| Compound | Symmetry | Case | Theory | Remark | Result |
|---|---|---|---|---|---|
| BiSF | P3m1 | nanosheet, 1 layer | LDA | doubtful | ionization energy 7.2 eV |
| MnCr2B4 | Immm | - | GGA-PBEsol | - | density of states within about 0.4 eV of the Fermi level 0.653 states/eV per atom; spin polarisation near the Fermi level 0.55 %; largest spin moment on one atom 1.296 μB |
| (11-20)-oriented AgGaTe2 surface | R3m | 4.4 Å film | r²SCAN+SOC | - | ionization energy 5.7 eV |
| (010)-oriented Y4SnTe4 surface | C2/m | 6.4 Å film | GGA-PBEsol | - | work function 3.9 eV |
| FeGa5 | I4/mcm | In substitutional on Ga (InGa) (2-fold site), 1 in 20 | WC | - | density of states within about 0.4 eV of the Fermi level 0.611 states/eV per atom |
| (100)-oriented ScNiCu surface | Cmcm | 7.9 Å film | HSE06 | doubtful: it includes the strain energy of another functional's geometry | surface energy 1.6 J/m2 |
| ordered Hf0.25Zr0.5Ti1.25N | Pmm2 | Nb substitutional on Ti (NbTi) (site 4 of 4), 1 in 15 | r²SCAN+SOC | - | substitution energy 0.6 eV |
| Lu2ZnO4 | C2/m | - | HSE06 | - | calculated widest gap near the Fermi level 4.451 eV; calculated gap between filled and empty levels 4.451 eV |
| ordered Sc2AgIn0.5Al0.5 | R-3m | - | r²SCAN+SOC | - | density of states within about 0.4 eV of the Fermi level 0.723 states/eV per atom |
| Ti5Rh3 | P4/mmm | Hf substitutional on Ti (HfTi) (site 1 of 3), 1 in 20 | r²SCAN | - | density of states within about 0.4 eV of the Fermi level 0.761 states/eV per atom |
| Ti2NbSn | Fm-3m | - | HISS | - | density of states within about 0.4 eV of the Fermi level 0.579 states/eV per atom |
| LaIr2Ge2 | P4/nmm | - | OFR2 | - | density of states within about 0.2 eV of the Fermi level 0.559 states/eV per atom |